- crystalline MoWN2 electrode on HfO2, interfacial oxygen 4.5 nm⁻²: r2SCAN meta-GGA (remark: a learned potential made the glass) vacuum WF of the gate electrode with the dielectric removed 5.883 eV
- InIr electrode on HfO2: r2SCAN meta-GGA (remark: a learned potential made the glass) vacuum WF of the gate electrode with the dielectric removed 4.095 eV, unrelaxed interfacial separation energy per unit area 0.814 J/m²
- Mg electrode on Al2O3: r2SCAN meta-GGA (remark: a learned potential made the glass) vacuum WF of the gate electrode with the dielectric removed 3.620 eV
- Rh3Ti electrode on ZrO2: r2SCAN meta-GGA (remark: a learned potential made the glass) vacuum WF of the gate electrode with the dielectric removed 4.338 eV, unrelaxed interfacial separation energy per unit area 2.418 J/m²